unsupported (011) nanosheet comprising 8 cationic layers of m-ZrO₂ (P21/c), 3 O replaced by NH on each surface per 38 Å² cell; r2SCAN on r2SCAN+rVV10 geometries (remark: not checked against measurements; sensitive to the arrangement of H); absolute electrostatic potential energy difference between the vacuum regions on either side of the slab: 0.00 eV
perovskite SrTiO3 with 4 Ba for Sr in 8 formula units, one quasi-random cell, (001) film at -3% biaxial strain, space group P42mc, pseudocubic axes a ≤ b; GGA-PBEsol (remark: not checked against measurements; for one orientation of the dopants; omits the quantum motion that keeps real SrTiO3 non-polar; includes local shifts around the defects); mean polar off-centring of titanium along the a axis: 0.000 Å; average polar displacement of Ti along b: 0.000 Å; mean Ti polar displacement along the c axis: 0.245 Å
the gas-phase reaction MnCp(CO)2(thf) → MnCp(CO)2 + THF, thf: tetrahydrofuran; a collision-limit estimate on r2SCAN-D4//PBE0-D3(BJ) (remark: not checked against measurements; a ground state's spin is unsure); upper limit of log10 k∞ (k∞ in s⁻¹) at 200 °C: 10.0; upper limit of log10 k∞ (k∞ in s⁻¹) at 300 °C: 11.8; upper limit of log10 k∞ (k∞ in s⁻¹) at 400 °C: 13.0
underdense amorphous InGaZnO₄ of density 4.75 g/cm³, Zn atom (bonded to 5 O; 3.70 Å from the defect) at an O vacancy (charge +2; the missing O was bonded to 1 In and 2 Ga; nearest metals In at 2.0 Å, Ga at 2.7 Å, Ga at 3.0 Å, Ga at 3.2 Å and Ga at 3.7 Å); LAK on r2SCAN geometries (remark: such values missed their lab check; a learned potential made the glass; includes a lasting rearrangement of the glass); C_Q(⁶⁷Zn): 37.3 MHz
non-crystalline In–Ga–Zn oxide with [In]:[Ga]:[Zn] = 3:2:1, In atom (bonded to 5 O; to 6 O without the defect; 3.15 Å from the defect) at interstitial H (charge +1; as a hydroxyl; nearest metals Ga at 2.4 Å, Zn at 2.5 Å, Ga at 3.1 Å, In at 3.2 Å and Zn at 3.7 Å); LAK on r2SCAN geometries (remark: such values missed their lab check, which had only other elements; a learned potential made the glass); ¹¹⁵In quadrupolar coupling constant C_Q: 236 MHz
the Σ3 (110) twist grain boundary in L12 Al3Sc; RPBE (remark: not checked against measurements; the cut leaves faces that lie above the crystal's plain ones); work of separation per unit area: 1.88 J/m2
(Al, F) co-substituted perovskite SrHfO₃ (1 Al on Hf sites and 1 F on O sites per 8 formula units), most favorable arrangement found, cell and ions relaxed, space group P1, referred to pseudo-cubic axes a ≤ b ≤ c; r2SCAN+rVV10 (remark: not checked against measurements); unit-cell edge length a: 4.039 Å; unit cell parameter b: 4.041 Å; lattice parameter c: 4.057 Å; unit-cell volume per formula unit (V/Z): 66.21 Å³; average cation–anion–cation bond angle between linked octahedra: 160.1 degrees; maximum angular distortion of the unit cell from 90°: 0.1 degrees
gaseous Mo(OHCH2O)(OH)F2; ωB97M-V//ωB97X-D3(BJ); ground-state spin multiplicity: 3
non-crystalline In–Ga–Zn oxide with [In]:[Ga]:[Zn] = 2:1:3, O atom (bonded to 1 In and 3 Zn; 3.94 Å from the defect) at interstitial H (charge -1; as a hydroxyl; nearest metals Zn at 2.3 Å, Zn at 2.4 Å, Zn at 2.5 Å, In at 2.5 Å and Zn at 2.7 Å); HSE06 on r2SCAN geometries (remark: such values missed their lab check; a learned potential made the glass; it may ionize in a larger cell; metals trap two of the electrons, and in HSE06 such forms are almost never as stable as charge +1; includes a lasting rearrangement of the glass); C_Q(¹⁷O): 2.64 MHz
w-Al₀.₇₅Sc₀.₂₅N:B with B at 8.33% of cation sites, unstressed, disorder represented by a single Al₃₂Sc₁₂B₄N₄₈ quasirandom cell; GGA-PBEsol; ε11^S (static, ⊥ c): 10.40; static dielectric constant parallel to c at constant strain, ε∥^S: 13.02
Si(110) slab with H atoms on the remaining surface sites, band of the Si-H stretch of SiH bonded to three Si (2 modes per cell) at the reacting site before the step SiH2Cl2(g) → SiH2Cl* + Cl* (at two bonded surface atoms (bare Si and bare Si)), 1.3 nm² surface cell; GGA-PBEsol; mean bond length ⟨r⟩ of the stretching bonds: 1.509 Å
a-InZnO (In:Zn = 1:5), O atom (bonded to 1 In and 3 Zn; to 4 Zn without the defect; 2.11 Å from the defect) at an O vacancy (charge +2; the missing O was bonded to 2 In and 2 Zn; nearest metals In at 1.8 Å, Zn at 2.2 Å, Zn at 2.5 Å, In at 2.9 Å and Zn at 3.2 Å); r²SCAN (remark: such values missed their lab check; a learned potential made the glass); C_Q(¹⁷O): -3.46 MHz; asymmetry parameter η of the electric field gradient tensor: 0.31